Compound	Symmetry	System	Method	Remark	Result
SbGaSe2Te	Cm, No. 8	free-standing 2D crystal, 1 layer	LDA	doubtful	ionization potential 4.93 eV
TaNbCP	P-6m2, No. 187	-	SevenNet-l3i5 (machine-learned potential)	-	elastic constant C11 249.1 GPa; elastic constant C12 316.2 GPa; elastic constant C13 103.9 GPa; elastic constant C33 582.4 GPa; elastic constant C44 43.08 GPa
W2CSi	P-6m2, No. 187	(11-20)-oriented surface, 10.4 Å film	GGA-PBE	-	computed band gap 0.00 eV
Pt-Cd compound Pt3Cd	Pm-3m, No. 221	V_Cd (q = 0), 32-atom cell, Pt-rich	GGA-PBEsol	-	defect formation energy 1.26 eV